Calculated properties

orthorhombic ZnMg3CsPAs2 [Pmm2] was studied in r²SCAN+rVV10, where its electron band mass equals 0.29 m_0.
orthorhombic TiCu2BaS4 [I222] (at 3 GPa) was studied in HSE, where its calculated E_gap equals 1.4 eV.